Calculated properties

r2SCAN meta-GGA gives an O atom (bonded to 2 In and 1 Ga at 1.81 to 2.15 Å) in amorphous mixed oxide of indium, gallium and zinc in the atomic proportions 3:1:1 (undefected host, quenched structure no. 5) (remark: such values missed their lab check; a learned potential made the glass) a ¹⁷O quadrupole coupling C_Q (eQV_zz/h) of 5.85 MHz and a quadrupolar asymmetry of 0.38.

r2SCAN+rVV10 predicts that Mg-doped wurtzite ZnS with Mg on 41.7% of cation sites (unstressed single-domain crystal, disorder represented by a single Zn$_{28}$Mg$_{20}$S$_{48}$ quasirandom cell) has a clamped-ion contribution to the piezoelectric constant e33 of -0.57 C m⁻², an e33, ionic part of 0.98 C m⁻² and a frozen-ion elastic constant C33 of 160 GPa.

r2SCAN+rVV10 + harmonic transition-state theory on rescaled rev-vdW-DF2 geometries and vibrations gives outward migration of fluorine at the Ni/Si-terminated (111) surface of NiSi (axes b < a < c, F adlayer of 10.4 atoms/nm² (8 per cell), minimum-energy site ≤ 2.15 Å deep → minimum-energy surface site, for the most weakly bound atom with the rest left on the surface) (remark: not checked against measurements; metastable, as a structure with another adatom moved lies lower; the saddle leads to a state with another adatom moved) a log₁₀ k (T = 200 °C, k in s⁻¹) of 10.3, a log₁₀ k (T = 300 °C, k in s⁻¹) of 10.7 and a log₁₀ k (T = 400 °C, k in s⁻¹) of 11.1.

PBE0-D3(BJ) on a saddle from the learned potential OrbMol-v2 gives the gas-phase oxidative addition Rh(MeCp) + GeH4 → RhH(GeH3)(MeCp) (remark: not checked against measurements; DFT didn't confirm this saddle) a transition-state electronic energy relative to the separated reactants, triplet path, step 2 of 2 of -114.3 kJ mol⁻¹.

r2SCAN meta-GGA predicts that S trapped at a vacancy of N in TaN (space group P-62m, no. 189) (sulfur with 5 Ta and 2 N in its coordination shell) (remark: not checked against measurements; the small cell strains the interstitial, raising its energy) has an interstitial S–vacancy binding energy without zero-point correction (positive = attractive) of 4.00 eV and a binding energy E$_b$ between the vacancy and the S interstitial (zero-point vibrations included, positive if binding is favourable) of 4.00 eV.

r2SCAN meta-GGA gives a Ga atom (neighbours O at 1.90, 1.91, 1.93 and 1.94 Å; H at 1.71 Å; nearest metal Ga at 2.84 Å; 1.71 Å from the defect) at an O vacancy with one H 2.9 Å away (charge -1; as H on metal; the missing O was bonded to 4 Ga; the metals nearest to the vacant site are Ga at 1.4 Å, Ga at 1.5 Å, Ga at 2.4 Å, Ga at 3.5 Å and Ga at 3.8 Å) in amorphous In-Ga-O with In:Ga = 1:5 (remark: not checked against measurements; a learned potential made the glass; metals trap two of the electrons, and in HSE06 such forms are almost never as stable as charge +1; without the cell's charged background, about 0.2 eV higher per unit of positive charge; with the core hole its sign may differ) an initial-state Ga 1s core-level shift (CLS) from the mean Ga binding energy in the defect-free film of 0.05 eV and an initial-state Ga 1s core-level binding energy shift relative to the same atom in the defect-free structure of -0.37 eV.

r2SCAN+rVV10//rev-vdW-DF2 predicts that Al(CH$_3$)$_2$ClF on Al/Ru-terminated RuAl(110) (remark: the same calculation in rev-vdW-DF2 missed its lab check; an adsorbate has partly split; the slab's lower magnetic state isn't used) has a reaction energy of formation from solid aluminum and the gases CH$_4$, HCl, HF and H$_2$ of -3.18 eV.

r2SCAN with half a core hole gives an O atom (neighbours In at 2.04 Å (which has 5 O), In at 2.15 Å (6 O), In at 2.31 Å (6 O)) in amorphous In-Ga-O with In:Ga = 2:1 (non-defective cell, melt-quench realization 3, spectrum broadened by 1 eV, photon energies calibrated using the experimental ZnO peak) (remark: such values missed their lab check; a learned potential made the glass) an O K-edge onset energy (σ = 0.25 Mb) of 530.78 eV, an absorption-weighted mean photon energy ⟨E⟩ at the O K edge from 528 to 548 eV of 538.22 eV, an energy position of peak 1 of 3 in the O K-edge X-ray absorption near-edge structure of 532.9 eV, an energy of the 2nd of 3 maxima in the oxygen K-edge X-ray absorption spectrum of 536.3 eV and a position of the 3rd of 3 oxygen K-edge X-ray absorption peaks of 539.1 eV.

HSE06 hybrid DFT gives a F dopant on an O site paired with a Ti dopant on a Zr site in monoclinic ZrO$_2$ (charge 0, spin 1/2, on the O site with 3 Zr at a mean 2.09 Å, about C1 symmetry, nucleus: Zr with 7 O at 2.07 to 2.26 Å, 3.41 Å from the atom with the most spin) (remark: hardly checked against measurements for such a metal; the isotropic part is numerically unsure by about 3 MHz; the isotropic part lacks core polarization) a ⁹¹Zr hyperfine interaction tensor eigenvalue closest to zero of -3.40 MHz, a zirconium-91 principal hyperfine coupling (intermediate in magnitude) of -3.91 MHz and an A(⁹¹Zr) principal value (largest in magnitude) of -4.24 MHz.

LAK on r2SCAN geometries gives an O atom (bonded to 1 In and 3 Zn; 2.84 Å from the defect) at an O vacancy (charge 0; the missing O was bonded to 1 In and 3 Zn; nearest metals Zn at 1.5 Å, In at 1.9 Å, Zn at 2.3 Å, Zn at 2.5 Å and Zn at 3.7 Å) in amorphous mixed oxide of indium, gallium and zinc in the atomic proportions 2:1:2 (remark: such values missed their lab check; a learned potential made the glass) a ¹⁷O quadrupole coupling C_Q (eQV_zz/h) of 4.46 MHz.

rev-vdW-DF2 predicts that the band of the rock of CH3 bonded to N (mixed with the antisymmetric deformation of CH3 bonded to N; the highest in wavenumber of 3 such; 3 modes per cell) at the reacting site after the step S-H* + Hf(NMe2)4 → S-Hf(NMe2)3* + HNMe2 on Ge(100)-(2×1) with 0.5 ML SH and 0.5 ML H (one of each on every dimer, SH all on one side of the row) (A$_{cell}$ = 1.3 nm²) (remark: not checked against measurements; the product may have lower forms) has a per-cell infrared absorption intensity for light polarized normal to the surface of 15 km/mol.

r2SCAN molecular dynamics predicts that one impact of a neutral 25 eV Ne atom on bare α-quartz SiO2(0001), closed by siloxane bridges (incident along the normal, aimed at a point 0.1 Å from the highest Si atom, on a line that passes 1.57 Å from O at the top and 1.51 Å from O 0.1 Å below the top, slab at 0 K, depths below the host's highest atom, negative above it) (remark: one trajectory, not a mean) has an E$_{kin}$ of the slab at 36.2 fs of 10.05 eV, an E$_{kin}$ of the slab at 44.9 fs of 7.87 eV, an E$_{kin}$ of the slab at 85.2 fs of 8.01 eV and an E$_{kin}$ of the slab at 253.5 fs of 6.27 eV.